Calculated properties

Task: estimate the DFT (PBE) result for La2Zr2O7 (space group Fd-3m).
Answer: electron effective mass m* 0.92 m_0